{"formula": "NaLiZn3O4", "sg": "Cm", "xc": "r²SCAN", "K_0 [GPa]": 95}
{"formula": "BaAu2S2", "sg": "I4_1/amd, tetragonal", "xc": "r²SCAN+rVV10", "K_0 [GPa]": 42}